formula; symmetry; method; electronic DOS in a window of about ±0.4 eV centered on the Fermi energy [states/eV per atom]
Zr4LaSe8; R-3m, no. 166; LDA; 0.444